## orthorhombic Y₂AgAl (space group No. 51)
r2SCAN meta-GGA results
mean atomic volume: 24 A^3/atom

## wurtzite aluminum arsenide (space group No. 186)
r2SCAN meta-GGA results
average Bader charge of Al: 2.08 e
average Bader charge of As: -2.08 e